Calculated properties

Formula; Symmetry; Theory; Formation energy from the elements [eV atom⁻¹]
monoclinic Y4Mg5Ag; C2/m; r²SCAN; -0.11